Computed values

formula & system & method & remark & segregation energy from a substitutional site in bulk Mo (negative if bound) (most stable site) [eV] \\
\hline
Al at the Σ19 (116) symmetric tilt grain boundary about [1$\bar{1}$0] in bcc Mo & A = 0.61 nm² per solute & DFT (PBEsol) & the same calculation in r2SCAN missed its lab check & -0.59 \\